Simulation summary

Cu (space group Fm-3m), H-H pair (interstitial H), 108-site supercell; RPBE on rescaled r2SCAN geometries (remark: not checked against measurements); binding energy Eb in the most energetically favorable arrangement identified (positive values indicate attraction): 0.008 eV